DFT results

With PBEsol, we obtain for randomly distributed substitutional Al on Si sites in NiSi in Pnma, #62 (24% of Si sites, equivalent to 12.0 per 100 total lattice sites) (remark: a cell changed shape, which a film might not allow) a shortest Al–Al distance of 2.65 Å, a shortest Al–Si distance of 2.58 Å, a shortest Al–Ni distance of 2.31 Å, a shortest Si–Si distance of 2.52 Å, a shortest Si–Ni distance of 2.20 Å and a shortest Ni–Ni distance of 2.47 Å.
Calculations on CHCHCCHCO adsorbed on Ir(100) with rev-vdW-DF2 (remark: this method missed its lab check) yield a formation energy taking CH₄(g), H₂O(g) and H₂(g) as reference states of 4.20 eV.
Calculations on two α-In₂Se₃-type In₂Te₃ layers, the upper one fourfold side up and the lower one fourfold side down, sliding from AbBcA BaCcB to AbBcA CbAaC stacking (registry given bottom first, anions in caps) with LDA (remark: not checked against measurements; a layer's own planes slip at some shifts, so it may keep its form only by symmetry) yield an energy per unit length of a shear soliton (FK model) of 0.736 eV/nm, a tensile domain-wall energy per unit length in the FK model of 1.385 eV/nm and a tensile DW width (FK model) of 4.79 nm.
With ωB97M-V//ωB97X-D3(BJ), we obtain for the gas-phase dissociation ZrCl4(NCMe)⁻ (rearranged) → ZrCl3(NCMe) + Cl⁻ (NCMe: acetonitrile) (remark: not checked against measurements; the ion may have a lower form) a D(0 K) of 2.35 eV.
Calculations on interstitial vanadium in RhSi in Pnma, #62 with RPBE on r2SCAN geometries (remark: not checked against measurements) yield a V defect formation energy (reference: elemental bulk V) of 2.89 eV.
With B3LYP-D4/C-PCM with no outer waters, we obtain for the AsO₃(C₆H₅O₂)²⁻ ion in water solution (tetrahedral, singlet, ligand bound by 1 phenolic O, protonated at phenolic O; ligand, in any protonation state: catecholate) a largest harmonic vibrational wave number ν̃ of 3200 1/cm.
Calculations on an O atom (bonded to 4 In; 3.98 Å from the defect) at an O vacancy holding one H (charge +1; as H on metal; the missing O was bonded to 4 In; nearest metals In at 2.3 Å, In at 2.4 Å, In at 2.5 Å, In at 2.5 Å and In at 3.0 Å) in amorphous In₂O₃ (a-In₂O₃) with HSE06 on r2SCAN geometries (remark: such values missed their lab check; a learned potential made the glass) yield a ¹⁷O quadrupole coupling C_Q (eQV_zz/h) of 1.98 MHz.
With optB88-vdW//rev-vdW-DF2, we obtain for CH₂C(CH)O(ads) on RuAl(110) with Al/Ru termination (remark: the same calculation in rev-vdW-DF2 missed its lab check) a formation energy taking CH₄(g), H₂O(g) and H₂(g) as reference states of 2.57 eV.
With HSE06-D3//r2SCAN+rVV10, we obtain for XeF2 adsorbed on bare GaAs(110) (coverage 0.74 per nm², reacted: split into Xe (unbound), F (on Ga) and F (on As), 2 Xe-F bonds opened) (remark: the same calculation in r2SCAN+rVV10 missed its lab check) a reactive adsorption energy relative to the gas-phase molecule (negative = exothermic) of -5.17 eV.
With HSE06, we obtain for the Be–Mg complex (BeC–MgC) in C in Fd3̄m, #227 (charge 0, spin 1, about C3v symmetry, nucleus: Mg with 1 Be at 1.90 Å and 6 C at 2.00 to 2.18 Å, part of the defect, 2.0 Å from the atom with the most spin) (remark: the isotropic part lacks core polarization) a smallest-magnitude principal value of the ²⁵Mg hyperfine tensor of 11.1 MHz, an intermediate-magnitude principal value of the ²⁵Mg hyperfine tensor of 11.1 MHz and a largest-magnitude principal value of the ²⁵Mg hyperfine tensor of 15.9 MHz.
Calculations on interstitial O near the interface of amorphous SiO2 on amorphous InGaZnO4 (model 2) (0.4 Å into the amorphous SiO2 from interface 2, bonded to 2 O at charge +2, bonded to 1 Si + 2 Zn at charge -2) with TASK (remark: one site in one model; includes a wider rearrangement of the stack; the defect moves or rebonds away from this site; not converged with the cell's size; the same calculation in HSE06 missed its lab check) yield a U_eff (q = -1) of 1.05 eV.
With rev-vdW-DF2, we obtain for the band of the Si-O stretch of OH bonded to Si (mixed with the motion of the slab's own bonds; bend of OH bonded to Si; the higher in wavenumber of 2 such; 2 modes per cell) at the reacting site after the step O-H* + SiMe2(NMe2)2 → O-SiMe2(NMe2)* + HNMe2 on SiO₂(101) (α-cristobalite, 4.9 single silanols/nm²) (cell area 1.6 nm²) (remark: such values missed their lab check in r2SCAN+rVV10; the product may have lower forms) an ω_harm (intensity-weighted mean) of 948 1/cm.